Computed values

YCu2AlGa (space group I4mm), at 10 GPa; r2SCAN meta-GGA; theoretical electronic band gap 0.00 eV
LaTaO4 (space group I41/a), at 15 GPa; HSE06 hybrid DFT; theoretical electronic band gap 6.22 eV
Y3Pt (space group Cmcm), at 6 GPa; DFT (PBEsol); theoretical electronic band gap 0.00 eV
monoclinic FeCo3Ni3 (space group Cm, #8); HSE06 hybrid DFT; theoretical electronic band gap 0.00 eV
tetragonal Rb2VBr5 (space group I4mm, #107), -1.6% uniaxial strain parallel to [001]; PBEsol+SOC (remark: doubtful: so small a gap may close between the k-points); theoretical electronic band gap 0.02 eV
rhombohedral Cs2K2ZnBi2 (space group R-3m, #166); HSE06 hybrid DFT; theoretical electronic band gap 0.94 eV
tetragonal PbGeSi4N8 (space group I-4, #82), sheared by +3% between the [100] and [001] axes; r2SCANh; theoretical electronic band gap 3.10 eV
monoclinic AISe (space group Pm, #6), Pm ordered phase, 67% dissimilar pairs; HSE06 hybrid DFT; theoretical electronic band gap 0.73 eV [observed: AgInSe2 (chalcopyrite, I-42d): band gap 1.2 eV (298 K)]
tetragonal Sc5IrIn4 (space group P4/mmm, #123); LDA (VWN); theoretical electronic band gap 0.00 eV
tetragonal Ca2Pd3AgGa4 (space group P-4m2, #115), (001) biaxial strain, ε_∥ = +1%, ε_⊥ = 0; DFT (PBEsol); theoretical electronic band gap 0.00 eV
tetragonal CaInAlSe4 (space group I-4, #82), (100) biaxial strain, ε_∥ = +2%, ε_⊥ = 0; B3PW91; theoretical electronic band gap 3.48 eV
monoclinic K2AgMnBr6 (space group C2/m, #12), ferromagnetic order; DFT-LDA; theoretical electronic band gap 0.00 eV